Computed values

monoclinic C₈H₈Br₄ in P2₁/c, monoclinic, external pressure of 1 GPa / rVV10 / directionally averaged hole effective mass (harmonic mean) 1.355 m_e
monoclinic C₄H₁₀Se in P2₁, monoclinic, external pressure of 2 GPa / LDA / directionally averaged hole effective mass (harmonic mean) 3.806 m_e
Sr3NiO4 in Pm-3m, on the lattice of Sr3PbO4 / r²SCAN / directionally averaged hole effective mass (harmonic mean) 0.984 m_e / maximum site-projected spin moment 1.676 μ_B
Li5CuO2Te in P4/mmm / GGA-PBEsol (remark: doubtful) / directionally averaged hole effective mass (harmonic mean) 0.413 m_e
orthorhombic Y₂ScGaN₄ in Pmmm, orthorhombic / GGA-PBEsol / directionally averaged hole effective mass (harmonic mean) 0.317 m_e
triclinic C₄H₁₀N₄Se₂ in P-1, triclinic, external pressure of 4 GPa / rev-vdW-DF2 / directionally averaged hole effective mass (harmonic mean) 1.454 m_e
orthorhombic Au₂HgSiSe₄ in Pmn2₁, orthorhombic / TPSS (remark: doubtful) / directionally averaged hole effective mass (harmonic mean) 0.741 m_e
rhombohedral CsNa₂P in R-3m, rhombohedral / rMGGAC / directionally averaged hole effective mass (harmonic mean) 0.580 m_e
tetragonal Sr₂OTe in P4/nmm, tetragonal / OFR2 / directionally averaged hole effective mass (harmonic mean) 0.692 m_e
InAlN2 in P-3m1 / GGA-PBEsol / directionally averaged hole effective mass (harmonic mean) 0.938 m_e
Cs4Ag2PBi in Amm2 / LDA / directionally averaged hole effective mass (harmonic mean) 0.912 m_e
GaB4As3PSb in P1, -2% biaxial strain in the (100) plane / GGA-PBEsol / directionally averaged hole effective mass (harmonic mean) 0.244 m_e / strain energy per atom 11.18 meV per atom / direction-averaged in-plane stress σ_ip (positive for tension) -5.886 GPa
In4TeS3 in P21 / GGA-PBEsol (remark: doubtful: it relaxed to a cell whose proportions differ from the given one's by over 8%) / directionally averaged hole effective mass (harmonic mean) 0.373 m_e / E − E(Pm ordering) 2.118 meV per atom
LaYO2Te in I4mm, -2.4% biaxial strain in the (001) plane / r²SCAN / directionally averaged hole effective mass (harmonic mean) 0.469 m_e / strain energy per atom 14.68 meV per atom / direction-averaged in-plane stress σ_ip (positive for tension) -4.874 GPa
trigonal Sr₃Ga₃Ge₂TaO₁₄ in P321, trigonal, +2% isotropic strain within the (0001) plane / r²SCAN+D3(BJ) (remark: doubtful) / directionally averaged hole effective mass (harmonic mean) 3.084 m_e
RbAu2PSe4 in I222, +1.5% biaxial strain in the (001) plane / r²SCAN / directionally averaged hole effective mass (harmonic mean) 0.671 m_e / strain energy per atom 1.896 meV per atom / direction-averaged in-plane stress σ_ip (positive for tension) 0.678 GPa